Calculated properties

AgHgO (space group P4/mmm), at 2.5 GPa
functional: DFT-PBEsol
density of states within about 0.2 eV of the Fermi level: 0.392 states/eV per atom
mean Fermi velocity: 5.718 10⁵ m/s

Ag3Pt (space group Pm-3m), +1.5% biaxial strain in the (001) plane
functional: PW91
mean Fermi velocity: 8.710 10⁵ m/s
energy relative to the unstrained cell: 1.454 meV/atom
mean in-plane stress, positive in tension: 1.101 GPa

CdBeSSe (space group P3m1)
functional: RPBE+U
remark: without LO-TO splitting
highest zone-center phonon: 497 cm⁻¹

Y2Sc4InN7 (space group Cm)
functional: DFT (LDA)
electron effective mass: 0.32 electron masses

ordered In0.4Ga0.2Al0.4Sb (space group Cm)
functional: optB88-vdW
calculated band gap: 0.20 eV

GeSi5N8 (space group Pm), -1.2% biaxial strain in the (100) plane
functional: DFT-r2SCAN
energy relative to the unstrained cell: 4.794 meV/atom
mean in-plane stress, positive in tension: -6.050 GPa

LiSbS2 (space group R-3m)
functional: DFT-PBEsol
formation energy: -0.70 eV per atom

MnFe2Pd4Pt5 (space group Pmm2)
functional: DFT-PBEsol
formation energy: -0.19 eV per atom

Ba2Ru2N3F3 (space group Fmm2), +0.8% uniaxial strain along [100]
functional: PET-OMAD-S (machine-learned potential)
volume: 18.7 Å³ per atom

HfSi3O8 (space group C2/m)
functional: DFT-HSE06
calculated smallest direct gap: 5.360 eV

CdTeMoO6, two-dimensional crystal, +3% uniaxial strain in its plane, at right angles to a shortest lattice vector, other dimensions held
functional: DFT-PBEsol
electron affinity: 4.82 eV

TaZrN2 (space group P3m1), at 1.5 GPa
functional: DFT-PBE
calculated band gap: 0.00 eV